First-principles data

* N dangling bond (backed by two Si and one Ga) near the interface of Si3N4 on the polar faces of Al0.25Ga0.75N, 1.1 Å into the amorphous Si3N4 from interface 1, the metal face, (0001), of Al0.25Ga0.75N against Si3N4, total charge 0, reaction: N-H + H′2 → N-H′ + HH′: HISS (remark: one path at one site in one model; an end point may not be fully relaxed; not checked against measurements) energy of the final state relative to the neutral passivated site alone and H2 in the gas 1.76 eV